compound	symmetry	method	result
BaSr₃Cl₄F₄	I4mm	PBEsol	softest optical mode frequency at q = 0 (negative if unstable) 73.49 cm⁻¹; ⟨ε_∞⟩ 2.792; directionally averaged long-wavelength refractive index 1.671; birefringence (n_e − n_o) -0.039
YCoSi	P4/nmm	PBEsol	softest optical mode frequency at q = 0 (negative if unstable) 137.4 cm⁻¹